At the r²SCAN level, Li7SbS6 (space group R3) shows an average volume per atom of 18.9 A^3/atom.

At the r²SCAN level, SrLaSe<sub>2</sub> (space group P4/nmm, no. 129) shows a theoretical E<sub>g</sub> of 0.00 eV.